HfCr₃C₂N₂ [R3̄m, No. 166] / LDA (remark: not the ground state) / near-Fermi-level density of states (DOS, window half-width ≈ 0.2 eV): 0.855 states/eV per atom / spin polarization near the Fermi level: 20.29 % / maximum site-projected spin moment: 1.978 μ_B
magnesium germanium nitride [R3̄m, No. 166], [11̄00] axis strained uniaxially by +1% / PET-OMat-S+D3(BJ) (machine-learned potential) / average volume per atom: 9.5 Å^3/atom
V2Mn4GeSi [P4/mmm] / HSE12 / lowest zone-center optical phonon frequency (negative if imaginary): 74.16 cm^-1
MgRh6Pt [C2/m], at 7.5 GPa / rMS-RPBEl / near-Fermi-level density of states (DOS, window half-width ≈ 0.2 eV): 1.045 states/eV per atom